{"formula": "Cs2Cu3ZrF12 (cesium copper zirconium fluoride)", "sg": "R-3m, rhombohedral", "xc": "GGA-PBE", "heat of formation [eV/atom]": -2.46}